First-principles data

According to DFT (LDA), TaZrCN (P63mc) has an E<sub>form</sub> of -1.42 eV/atom.

At the DFT-r2SCAN level, intermetallic TiPtAl<sub>5</sub> (P4/mmm, #123) shows an E<sub>form</sub> of -0.60 eV/atom.

At the vdW-DF-cx level, the scandium selenide ScSe (F-43m, #216) shows an E<sub>form</sub> of -1.26 eV/atom.

According to DFT-PBEsol, the zirconium tungsten tin selenide ZrWSn<sub>2</sub>Se<sub>8</sub> (C2/m, #12) has an E<sub>form</sub> of -0.53 eV/atom.

According to DFT-r2SCAN, MoAs2 (Cmc21) has an E<sub>form</sub> of -0.25 eV/atom.

At the DFT (LDA) level, ScGe<sub>2</sub>SbSe<sub>2</sub>S<sub>3</sub> (Cm, #8) (remark: doubtful: it includes the strain energy of another functional's geometry) shows an E<sub>form</sub> of -0.68 eV/atom.

According to DFT (LDA), Ga<sub>5</sub>PAs<sub>4</sub> (I-4m2, #119) (remark: doubtful: it includes the strain energy of another functional's geometry) has an E<sub>form</sub> of -0.32 eV/atom.

At the WC level, BaBiSbO6 (P312) (remark: doubtful: it includes the strain energy of another functional's geometry) shows an E<sub>form</sub> of -1.69 eV/atom.

At the rVV10 level, Tl2Ga2S3Te (P3m1) shows an E<sub>form</sub> of -0.31 eV/atom.

At the DFT-HSE06 level, YO2 (C2/m) (remark: doubtful: it includes the strain energy of another functional's geometry) shows an E<sub>form</sub> of -3.15 eV/atom.

According to SevenNet-l3i5 (machine-learned potential), AlGaB<sub>3</sub>N<sub>5</sub> (R3m, #160) has an E<sub>form</sub> of -0.75 eV/atom.

At the DFT-r2SCAN level, ScInN2 (R3m) shows an E<sub>form</sub> of -0.99 eV/atom.

According to SevenNet-0 (machine-learned potential), ZnZr<sub>4</sub>SiC<sub>2</sub> (P-6m2, #187) has an E<sub>form</sub> of -0.70 eV/atom.

According to DFT-PBEsol, Ti2AgCu (P4mm) has an E<sub>form</sub> of -0.10 eV/atom.

According to DFT-r2SCAN, Ag3BiTe4 (C2/m) has an E<sub>form</sub> of -0.09 eV/atom.

According to DFT (LDA), half-Heusler CdLiSb has an E<sub>form</sub> of -0.39 eV/atom.

According to TM, ScAu2AgGa2 (P-3m1) (remark: doubtful: it includes the strain energy of another functional's geometry) has an E<sub>form</sub> of -0.44 eV/atom.

At the DFT-PBEsol level, intermetallic LaAu<sub>4</sub>Sn (P6/mmm, #191) shows an E<sub>form</sub> of -0.47 eV/atom.

According to MACE-MPA-0 (machine-learned potential), intermetallic Zr<sub>2</sub>Pd<sub>3</sub>Ag (P4mm, #99) has an E<sub>form</sub> of -0.63 eV/atom.

According to DFT-PBEsol, intermetallic Sr<sub>2</sub>ZnAl (R3m, #160) has an E<sub>form</sub> of -0.16 eV/atom.

According to DFT (LDA), intermetallic MgScAu<sub>2</sub> (Fm-3m, #225) has an E<sub>form</sub> of -0.83 eV/atom.

According to DFT-r2SCAN, intermetallic Sc<sub>2</sub>Y (I4/mmm, #139) has an E<sub>form</sub> of 0.08 eV/atom.

At the vdW-DF-cx level, HfZr3Pd2 (P4mm) shows an E<sub>form</sub> of -0.51 eV/atom.

At the DFT (LDA) level, Al₂BiPTe₄ (#10) shows an E<sub>form</sub> of -0.02 eV/atom.

At the RPA@PBEsol level, intermetallic ScIrCoIn (F-43m, #216) (remark: doubtful: it includes the strain energy of another functional's geometry) shows an E<sub>form</sub> of -0.49 eV/atom.

According to DFT-HSE06, Cd<sub>3</sub>ZnS<sub>2</sub>Se<sub>2</sub> (R3m, #160) has an E<sub>form</sub> of -0.60 eV/atom.

According to PET-OMAD-S (machine-learned potential), the tantalum niobium nitride TaNbN (P4/nmm, #129) has an E<sub>form</sub> of -0.86 eV/atom.

At the MS-PBEl level, intermetallic TaWRu<sub>3</sub> (Cmcm, #63) shows an E<sub>form</sub> of -0.02 eV/atom.

At the r2SCAN+D3(BJ)-ATM level, the potassium lithium tin telluride K<sub>2</sub>Li<sub>2</sub>SnTe<sub>4</sub> (Fmm2, #42) (remark: doubtful: it includes the strain energy of another functional's geometry) shows an E<sub>form</sub> of -0.96 eV/atom.

According to DFT-r2SCAN, intermetallic InGa<sub>2</sub> (I4/mmm, #139) has an E<sub>form</sub> of 0.12 eV/atom.

At the DFT-HSE06 level, intermetallic HgPt<sub>3</sub>Al<sub>8</sub> (Pm-3m, #221) shows an E<sub>form</sub> of -0.76 eV/atom.

According to r2SCAN-L, intermetallic WNi<sub>2</sub> (Cmcm, #63) (remark: doubtful: it includes the strain energy of another functional's geometry) has an E<sub>form</sub> of -0.05 eV/atom.